* scheelite-type PbWO4 (space group I41/a): PBEsol hole effective mass (harmonic mean over directions) 1.395 m_e
* ordered Mg0.5Zn0.5O (space group I-42d), +0.75% equibiaxial strain in (001): LDA hole effective mass (harmonic mean over directions) 0.945 m_e, energy relative to the unstrained structure 0.346 meV/atom, mean in-plane normal stress in the tension-positive convention 0.621 GPa
* C16H12N2O8PtS4 (space group P-1): HISS+SOC (remark: doubtful) hole effective mass (harmonic mean over directions) 8.362 m_e
* Rb2PdSSe (space group C2/m), C2/m ordering, 50% unlike pairs: r2SCAN (remark: doubtful) hole effective mass (harmonic mean over directions) 1.229 m_e
* C2H6Zn (space group P21/c), at 8 GPa: LDA hole effective mass (harmonic mean over directions) 1.236 m_e
* ordered Cs0.5Rb0.5CaSb (space group P4mm), lattice parameters set to CsRbCa2Bi2 values: r2SCAN (remark: doubtful) hole effective mass (harmonic mean over directions) 2.639 m_e
* ordered BaPdSe0.5S1.5 (space group Ima2): HLE16 (remark: doubtful) hole effective mass (harmonic mean over directions) 2.113 m_e
* SiGeC2 (space group P3m1), at 2 GPa: GFN1-xTB (tight binding) hole effective mass (harmonic mean over directions) 0.795 m_e
* lead zinc sulfide PbZnS2 (space group P3m1), at 2 GPa: PBEsol hole effective mass (harmonic mean over directions) 0.524 m_e
* dolomite (CaMgC2O6): rVV10 (remark: doubtful) hole effective mass (harmonic mean over directions) 3.991 m_e
* ordered ZnSnP1.5Sb0.5 (space group C2): r2SCAN hole effective mass (harmonic mean over directions) 0.134 m_e
* C6H8As2 (space group P21/c), at 4 GPa: r2SCAN+D3(BJ) hole effective mass (harmonic mean over directions) 0.346 m_e
* Rb2MoOCl5 (space group I4mm), lattice parameters set to K2MoOCl5 values: PBEsol hole effective mass (harmonic mean over directions) 2.071 m_e, highest spin magnetic moment among all atomic sites 0.806 Bohr magnetons
* RbBiSTe (space group R3m): r2SCAN (remark: doubtful) hole effective mass (harmonic mean over directions) 0.925 m_e
* C6Al2Cl10N2S4 (space group P-1), at 0.5 GPa: rVV10 hole effective mass (harmonic mean over directions) 2.659 m_e
* HgCN2 (space group P21/c), at 4 GPa: rev-vdW-DF2 hole effective mass (harmonic mean over directions) 1.382 m_e
* C5FeS5 (space group C2/c): rVV10 hole effective mass (harmonic mean over directions) 1.852 m_e
* CdTiTeO6 (space group P-31c): PBEsol hole effective mass (harmonic mean over directions) 1.658 m_e, ΔE vs. P312 order -0.545 meV/atom
* CdAt2 (space group R-3m): rVV10 hole effective mass (harmonic mean over directions) 0.725 m_e, VRH shear modulus G 8.24 GPa, Hill-averaged Young's modulus 21.80 GPa, elastic tensor component C11 38.56 GPa, elastic tensor component C12 16.90 GPa
* zinc-blende CdSe (space group F-43m), +2.4% biaxial strain in (110), no Poisson relaxation: SCAN hole effective mass (harmonic mean over directions) 0.211 m_e, energy relative to the unstrained structure 10.76 meV/atom, mean in-plane normal stress in the tension-positive convention 2.576 GPa; vs measured: unstrained CdSe (P63mc): hole mass = 0.6 m_e (density-of-states)
* ordered In0.4Al0.6P (space group R3m), +0.75% equibiaxial strain in (10-10): r2SCAN hole effective mass (harmonic mean over directions) 0.348 m_e, energy relative to the unstrained structure 1.240 meV/atom, mean in-plane normal stress in the tension-positive convention 1.179 GPa
* beryllium gallium telluride BeGa2Te4 (space group I-4), +2% equibiaxial strain in (001): GLLB-SC (remark: doubtful: the result may have an error that comes from the set-up or the analysis) hole effective mass (harmonic mean over directions) 0.331 m_e
* calcium magnesium arsenide CaMg5As4 (space group P-3m1): r2SCAN hole effective mass (harmonic mean over directions) 0.269 m_e
* C6H10Cl4N4Sn (space group P-1): optB88-vdW hole effective mass (harmonic mean over directions) 1.462 m_e
* GaSbO4 (space group C2/m): PBEsol (remark: doubtful) hole effective mass (harmonic mean over directions) 5.371 m_e
* tin zirconium oxide SnZrO3 (space group P4mm): LDA hole effective mass (harmonic mean over directions) 0.530 m_e
* HgPbZn8Se6Te4 (space group C2): SOGGA (remark: doubtful) hole effective mass (harmonic mean over directions) 1.394 m_e
* BaZn2Si2O7 (space group Cmcm), +4.5% shear, axes [100] and [001]: mTASK hole effective mass (harmonic mean over directions) 2.473 m_e
* N (space group Immm), at 3 GPa: r2SCAN+D3(BJ) (remark: doubtful) hole effective mass (harmonic mean over directions) 3.345 m_e
* H8NC3Cl (space group P21/c), +2.4% uniaxial strain along [010]: r2SCAN+D3(BJ)-ATM hole effective mass (harmonic mean over directions) 2.929 m_e, energy relative to the unstrained structure 0.283 meV/atom, σ (uniaxial, tension positive) 0.314 GPa
* K2NiF4-type Ca2GeO4, +1.5% equibiaxial strain in (001): PBEsol hole effective mass (harmonic mean over directions) 1.230 m_e, energy relative to the unstrained structure 3.838 meV/atom, mean in-plane normal stress in the tension-positive convention 3.508 GPa
* tetragonal CaTiO3, uniaxial [110] strain of -0.75%: PBEsol (remark: doubtful) hole effective mass (harmonic mean over directions) 0.690 m_e